DFT results

With GW (G0W0@HSE06), we obtain for Ga2BN3 (Imm2) (at p = 2.5 GPa) a theoretical minimum direct energy gap of 4.703 eV.
Calculations on Ga4Al3As7 (R3) (at p = 6 GPa) with DFT (LDA) (remark: doubtful: the result may owe much to the strain of another method's geometry) yield a theoretical minimum direct energy gap of 1.473 eV.